DFT results

| Formula | System | Theory | Remark | Initial-state O 1s core-level shift (CLS) from the mean O binding energy in the defect-free film [eV] | Initial-state contribution to the O 1s binding energy shift, referenced to the same atom with no defect present [eV] |
|---|---|---|---|---|---|
| amorphous multicomponent oxide with In, Ga and Zn cations in a mole ratio of 1:3:2 | O atom (bonded to 2 In, 1 Ga and 1 Zn; 3.84 Å from the defect) at an O vacancy (charge +2; the missing O was bonded to 1 In, 1 Ga and 1 Zn; nearest metals Zn at 2.4 Å, In at 2.5 Å, Ga at 2.8 Å, Zn at 3.1 Å and Zn at 3.3 Å) | r2SCAN meta-GGA | not checked against measurements; a learned potential made the glass; without the cell's charged background, about 0.2 eV higher per unit of positive charge; with the core hole its sign may differ | 0.24 | 0.11 |